Formula  Space group  Case  Functional  Computed band gap [eV]
TiVGe  I4/mmm  +0.5% uniaxial strain along [100]  r2SCAN meta-GGA  0.0